Simulation summary

Q: What does RPBE ΔSCF on r2SCAN+rVV10 geometries give for a surface Ta atom (bonded to 10 Ta, and to Cl and Si of the adsorbate; 0.1 Å above the adsorbate-free surface's top heavy atom; one of 2 alike) beside reacted SiH2Cl2 (split into SiH (on Ta), H (on Ta) and 2 × Cl (on Ta)) on pristine tantalum (110) substrate (at a coverage of 0.81/nm²) (remark: its lab check passed, but had no case like this; other products may be lower)?
A: The Ta 4f7/2 BE (vs. EF, one-point calibration to experiment) is 22.16 eV and the Ta 4f7/2 core-level shift with respect to the substrate line is 0.59 eV.